First-principles data

compound, symmetry, method, result
AgAuMgTi, F4̄3m, r²SCAN, states at Fermi level with spin-orbit coupling 0.58 per eV per atom
CaPt₂ScZn, I4̄m2, r²SCAN, states at Fermi level with spin-orbit coupling 0.45 per eV per atom; cohesive energy with spin-orbit coupling 4.52 eV/atom
TiIr2Pd, P4/mmm, r²SCAN, states at Fermi level with spin-orbit coupling 0.49 per eV per atom
Al₂Au₃Mg, P4/mmm, r²SCAN, states at Fermi level with spin-orbit coupling 0.27 per eV per atom
Y4SnPSe2, P2/m, r²SCAN+rVV10, states at Fermi level with spin-orbit coupling 0.26 per eV per atom
Al₃Pd₃PtSi, R3, r²SCAN, states at Fermi level with spin-orbit coupling 0.22 per eV per atom
NiSc3I3, P21/m, r²SCAN+rVV10, states at Fermi level with spin-orbit coupling 0.35 per eV per atom
Ni₅Pt₇, C2/m, r²SCAN, states at Fermi level with spin-orbit coupling 1.02 per eV per atom; cohesive energy with spin-orbit coupling 4.98 eV/atom
Pd6AgAu5, P2/m, r²SCAN, states at Fermi level with spin-orbit coupling 0.51 per eV per atom
Hf6MnCo5, Cmmm, r²SCAN, states at Fermi level with spin-orbit coupling 0.48 per eV per atom; cohesive energy with spin-orbit coupling 5.56 eV/atom
Ni₂P₂Ta, P3̄m1, r²SCAN, states at Fermi level with spin-orbit coupling 0.50 per eV per atom; cohesive energy with spin-orbit coupling 5.36 eV/atom
HgVSbI6, P312, r²SCAN+U+rVV10, states at Fermi level with spin-orbit coupling 0.42 per eV per atom